Simulation summary

Task: estimate the r²SCAN+rVV10 result for lanthanum sesquitelluride (space group R$\bar{3}$c, no. 167).
Answer: cell volume per atom 41.0 A^3/atom

Q: What does r²SCAN give for Ag$_{2}$HF$_{3}$ (space group P$\bar{1}$, no. 2)?
A: The cell volume per atom is 12.6 A^3/atom.

Q: What does r²SCAN give for Zr5TiAu2 (space group P-4m2)?
A: The cell volume per atom is 20.2 A^3/atom.

Q: What does r²SCAN give for HfPd2Pt (space group I4/mmm)?
A: The cell volume per atom is 16.0 A^3/atom.

Task: estimate the r²SCAN+rVV10 result for K$_{2}$TiSnCl$_{8}$ (space group P2/m, no. 10).
Answer: cell volume per atom 28.9 A^3/atom

Task: estimate the r²SCAN result for K$_{4}$LiCu$_{3}$F$_{12}$ (space group Im$\bar{3}$m, no. 229).
Answer: cell volume per atom 12.7 A^3/atom

Q: What does r²SCAN give for Sc$_{3}$CoGa$_{3}$Sn$_{2}$ (space group P$\bar{6}$2m, no. 189)?
A: The cell volume per atom is 19.0 A^3/atom.

Q: What does r²SCAN+rVV10 give for Cs$_{6}$InP$_{3}$ (space group P2$_{1}$/m, no. 11)?
A: The cell volume per atom is 36.9 A^3/atom.